Calculated properties

| compound | symmetry | method | remark | magnetic moment [μB per atom] |
|---|---|---|---|---|
| Pt3AgO | P21/c | r²SCAN | the magnetic order is undecided | 0.11 |
| Th3Fe14Be | P-62m | r²SCAN | - | 1.77 |
| B2 GaRh | - | r²SCAN+rVV10 | - | 0.00 |
| MoNi2Si2 | No. 36 | r²SCAN | - | 0.00 |
| B2O6ScY | No. 5 | r²SCAN | - | 0.00 |
| CCuSr | No. 59 | r²SCAN | - | 0.00 |
| B2CuO4 | No. 2 | r²SCAN+U | - | 0.00 |
| Ba3Mo2As4 | Pm | r²SCAN | - | 0.00 |
| ZrSnO3 | R-3 | r²SCAN+rVV10 | - | 0.00 |
| Se2TeZn3 | No. 119 | r²SCAN+rVV10 | - | 0.00 |
| CaYCo2N2 | P-4m2 | r²SCAN | - | 0.50 |
| BiO5Sr3 | No. 1 | r²SCAN | - | 0.00 |